[DFT-r2SCAN] cubic Al3Sc (#221), C at an interstitial site, C at its preferred site, with 4 Al and 2 Sc in its coordination shell: nearest C–Al separation = 2.02 angstrom, nearest C–Sc separation = 2.17 angstrom, C offset from the nearest ideal Al position = 2.04 angstrom
[DFT-r2SCAN] tetragonal TiAl3 (#139), bound C–vacancy pair, with the vacancy on the Ti site,, C coordination: 4 Al + 1 Ti: nearest C–Al separation = 1.96 angstrom, nearest C–Ti separation = 2.01 angstrom, distance from C to the nearest ideal Ti lattice site (vacant) = 1.87 angstrom
[DFT-r2SCAN] cubic RhAl (#221), bound C–vacancy pair, with the vacancy on the Al site,, C coordination: 1 Al + 4 Rh: nearest C–Al separation = 1.97 angstrom, nearest C–Rh separation = 2.05 angstrom, distance from C to the nearest ideal Al lattice site (vacant) = 1.25 angstrom
[DFT-r2SCAN] cubic RuAl (#221), C at an interstitial site, C at its preferred site, with 2 Al and 4 Ru in its coordination shell: nearest C–Al separation = 1.92 angstrom, nearest C–Ru separation = 2.03 angstrom, C offset from the nearest ideal Al position = 1.49 angstrom